InGaZnO4 (amorphous, low density, 5.53 g/cm³), O atom (neighbours Ga at 1.89 Å (which has 4 O), In at 2.06 Å (5 O), In at 2.16 Å (6 O)), quenched, defect-free, sample ID 6, 1 eV broadening applied, energy calibrant: measured ZnO peak; LAK with a full core hole on r2SCAN geometries (remark: such values missed their lab check; a learned potential made the glass); leading-edge position of the O K-edge XAS at σ_abs = 0.25 Mb: 531.63 eV; spectral centroid E_c of the oxygen K-edge absorption in the range 528 to 548 eV: 538.28 eV; energy position of peak 1 of 3 in the O K-edge X-ray absorption near-edge structure: 533.3 eV; energy of the 2nd of 3 maxima in the oxygen K-edge X-ray absorption spectrum: 536.5 eV; O K-edge XANES peak position (peak 3 of 3): 545.8 eV